First-principles data

Y$_{2}$VAsO$_{8}$ [No. 82]
functional: vdW-DF3-opt2
remark: doubtful
electron effective mass: 3.92 electron masses

Cs3ClBr2 [P-3m1]
functional: vdW-DF3-opt2
electron effective mass: 0.38 electron masses